At the r2SCAN+rVV10 level, bis(1-dimethylamino-2-propoxo)copper adsorbed on hydroxylated α-Al2O3(0001), with 15.3 bridging OH per nm² (coverage 0.73 per nm², intact) shows a shortest bond from adsorbate Cu to surface O of 2.45 Å, a shortest hydrogen bond (O-H···O, from the surface's H to the acceptor) of 1.74 Å, a largest change in Cu-N bond length on adsorption of 0.134 Å, a largest change in Cu-O bond length on adsorption of 0.022 Å and a largest change in C-O bond length on adsorption of 0.017 Å.